First-principles data

unsupported (101) nanosheet comprising 8 cationic layers of orthorhombic Pca21-ZrO2, polar axis c, with 1 × (O²⁻ added on the positive face and O²⁻ taken off on the negative face) per 37 Å² cell by r²SCAN on r²SCAN+rVV10 geometries (remark: not checked against measurements; includes the effect of the field from its faces' net charge) -> excess energy per surface area (mean of both faces, relative to the crystal) 1.759 J/m², energy relative to the bulk monoclinic (P21/c) phase 558.8 meV per cation, energy change from the bare film (per pair of charges put on the faces, negative if favorable) -0.659 eV
a free-standing (111) film of 5 cation layers cut from polar orthorhombic (Pca21) Hf0.5Zr0.5O2, polar axis c, Hf and Zr in alternate planes, with 2 × (O replaced by NH) on each face per 45 Å² cell by one-shot HSE06 on r²SCAN+rVV10 orbitals and geometries (remark: not checked against measurements; includes the effect of the field from its faces' net charge) -> excess energy per surface area (mean of both faces, relative to the crystal and free NH3 and H2O at 0 K) 1.942 J/m², energy relative to the bulk monoclinic (P21/c) phase and free NH3 and H2O at 0 K 616.2 meV per cation, energy change from the bare film (per O replaced by NH, taking up NH3 and giving off H2O, negative if favorable) 0.916 eV